Compound  Symmetry  System  Functional  Remark  Result
InP  -  H_i–Mg_In complex, charge 0, C3v symmetry, local vibrational mode: the 7th highest of 8, in a phonon gap  r2SCAN  its lab check passed, but had no case like this; the cell may be too small  isotope shift of the harmonic wavenumber (²⁶Mg in place of ²⁴Mg at the defect's Mg) -1.2 cm-1
GaN  -  Li_Ga–B_Ga complex, charge -1, C1 symmetry, local vibrational mode: the 6th highest of 9, in a phonon gap  r2SCAN  its lab check passed, but had no case like this  isotope shift of the harmonic wavenumber (¹⁰B in place of ¹¹B at the defect's B) 4.5 cm-1; isotope shift of the harmonic wavenumber (¹⁵N in place of ¹⁴N at an N 1.60 Å from the defect's B) -3.9 cm-1
cubic Y2O3  -  Ge_Y–Al_Y complex, charge -1, C1 symmetry, local vibrational mode: the highest of 3 found about its light atoms, mainly a stretch of O-Al  r2SCAN  its lab check passed, but had no case like this  isotope shift of the harmonic wavenumber (¹⁸O in place of ¹⁶O at an O 1.80 Å from the defect's Al) -14.3 cm-1
4H-SiC  P63mc  Si_C–S_C complex, 4H polytype, charge 0, C1 symmetry, local vibrational mode: the 3rd highest of 3, in a phonon gap  r2SCAN  its lab check passed, but had no case like this  isotope shift of the harmonic wavenumber (³⁰Si in place of ²⁸Si at the defect's Si) -8.6 cm-1